Simulation summary

crystal, symmetry, case, functional, remark, electron affinity (EA) [eV]
CaCu₄P₂, P4₂/mnm, "(0 0 1)-oriented surface, 3.7 Å film", PBEsol, -, 3.8
orthorhombic gadolinium indate, -, "(0 0 1)-oriented surface, 8.3 Å film", HSE06, -, 3.4
PdN2O6, -, "neutral N vacancy in a sheet, 36-atom cell", HISS, doubtful, 5.3
MoTlOI₄, C2, "two-dimensional crystal, 1 layer", HSE06, not the ground state, 4.9
CaHgO₂, P6₃/mmc, "(112̄0)-oriented surface, 8.9 Å film", HISS, -, 1.8
Ga₂Al₃AsSb₄, Cm, "(0 1 0)-oriented surface, 6.4 Å film", sX-LDA, -, 4.9
MgCd₂O₃, Cmc2₁, "(1 0 0)-oriented surface, 10.5 Å film", r2SCAN, -, 4.5
PtTe, -, "(101)-oriented slab, about 14 Å thick, with S for the outermost Te", HISS, -, 4.8
Mg₂HgS₃, Fdd2, "(0 1 0)-oriented surface, 6.1 Å film", r2SCAN, -, 3.6
Ga₂AlNAs₂, Cm, "(0 1 0)-oriented surface, 7.5 Å film", vdW-DF, -, 3.8
LaAlWO6, P312, "(11-20) surface, 10.1 Å film", r2SCAN+D3(BJ), -, 4.0
SrBe2N2, I4/mcm, "(100) surface, 5.6 Å film", HSE12, -, 2.3
ScAgTe₂, P3̄m1, "(101̄0)-oriented surface, 10.8 Å film", PBEsol, -, 4.7
BiIn2SbTe6, Pm, "sheet, 1 layer", rVV10, doubtful, 4.9
Hf₃TiS₄Se₄, Pm, "two-dimensional crystal, 2 layers", LDA, -, 5.6
Mg₂Cd₃S₄Se, R3m, "(112̄0)-oriented surface, 4.1 Å film", HSE06, -, 3.4
PtSSe, C2/m, "two-dimensional crystal, 4 layers", HSE06+D3, -, 4.6
WSi₂O₆, C2/c, "(0 0 1)-oriented surface, 4.8 Å film", r2SCAN, -, 5.3
Al2PAs, I-42d, "(110) surface, 9.8 Å film", HLE16, -, 5.1
Rb₂NiBr₄Cl₂, I4/mmm, "(1 0 1)-oriented surface, 17.3 Å film", HSE06, doubtful: this k-mesh is coarse for a metal, 5.6
HZO, I4₁/amd, "(1 1 0)-oriented surface, 5.3 Å film", r2SCAN, -, 1.8
BaGeAs₂, I4̄2d, "(1 1 0)-oriented surface, 10.5 Å film", r2SCAN, -, 3.1
HgZn₃STe₃, P3m1, "(112̄0)-oriented surface, 6.4 Å film", HSE12s, -, 3.4
SrNiF₆, R3̄m, "(112̄0)-oriented surface, 7.1 Å film", PBEsol+U, -, 7.3
ScCuSSe, C2/m, "(110) surface, 10.7 Å film", r2SCAN, -, 4.1
HgZn₄S₄Se, Imm2, "(1 0 0)-oriented surface, 7.8 Å film", PBEsol, -, 4.2
NaIrS2, P-3m1, "(10-10) surface, 6.3 Å film", r2SCAN, -, 4.7
CdSiPAs, Cc, "(0 1 0)-oriented surface, 12.2 Å film", SCAN+rVV10, -, 4.3
In₃Ga₂PSb₄, Imm2, "(1 0 0)-oriented surface, 6.6 Å film", r2SCAN, -, 4.5
Pb₅S₂Se₃, Immm, "(0 0 1)-oriented surface, 10.6 Å film", r2SCAN, -, 4.2
strontium hydride iodide, -, two-dimensional crystal, r2SCAN+rVV10, -, 2.4
CsTlTe, P3m1, "(112̄0)-oriented surface, 14.9 Å film", LDA, -, 2.3